Computed values

* B4P3Bi (space group I-42m): DFT-PBEsol bulk modulus B<sub>0</sub> 144 GPa